Computed values

At the DFT-r2SCAN level, tetragonal CuHfPd2 (P4/mmm) shows a resistivity times mean free path along worst axis of 23.0 ×10⁻¹⁶ Ω m².
At the DFT-r2SCAN level, orthorhombic Ge2MgRu (Cmcm) shows a resistivity times mean free path along worst axis of 39.9 ×10⁻¹⁶ Ω m².
At the DFT-r2SCAN level, orthorhombic AlC4Zr6 (Cmcm) shows a resistivity times mean free path along worst axis of 43.9 ×10⁻¹⁶ Ω m².
According to DFT-r2SCAN, Pd3Au12Zn (P4/mmm) has a resistivity times mean free path along worst axis of 11.2 ×10⁻¹⁶ Ω m².
At the DFT-r2SCAN level, monoclinic CaIrY (C2/m) shows a resistivity times mean free path along worst axis of 27.2 ×10⁻¹⁶ Ω m².
According to DFT-r2SCAN, orthorhombic Mo3TaV (Cmcm) has a resistivity times mean free path along worst axis of 10.4 ×10⁻¹⁶ Ω m².
According to DFT-r2SCAN, Ca2Ir2In (C2/c) has a resistivity times mean free path along worst axis of 36.3 ×10⁻¹⁶ Ω m².
At the DFT-r2SCAN level, Ba2Pd6GeBi (C2/m) shows a resistivity times mean free path along worst axis of 49.9 ×10⁻¹⁶ Ω m².
According to DFT-r2SCAN, In4GaSn (C2/m) has a resistivity times mean free path along worst axis of 17.4 ×10⁻¹⁶ Ω m².
At the DFT-r2SCAN level, tetragonal B2Fe2Tb (I4/mmm) shows a resistivity times mean free path along worst axis of 25.4 ×10⁻¹⁶ Ω m².
At the DFT-r2SCAN level, rhombohedral Mg4N8Nb3Ti (R-3m) shows a resistivity times mean free path along worst axis of 36.5 ×10⁻¹⁶ Ω m².
At the DFT-r2SCAN level, Y3MnGa3 (C2/m) shows a resistivity times mean free path along worst axis of 81.9 ×10⁻¹⁶ Ω m² and a spin polarisation of current of 39 %.
According to DFT-r2SCAN, tetragonal AuCa2Sn (P4/mmm) has a resistivity times mean free path along worst axis of 40.5 ×10⁻¹⁶ Ω m².
According to DFT-r2SCAN, orthorhombic Ga2Ni2Ti (Pmmn) has a resistivity times mean free path along worst axis of 60.7 ×10⁻¹⁶ Ω m².
At the DFT-r2SCAN level, monoclinic AlCa2Ir2Zn3 (Cm) shows a resistivity times mean free path along worst axis of 33.9 ×10⁻¹⁶ Ω m².
According to DFT-r2SCAN, orthorhombic Al2GaHf3NiPt2 (Amm2) has a resistivity times mean free path along worst axis of 406 ×10⁻¹⁶ Ω m².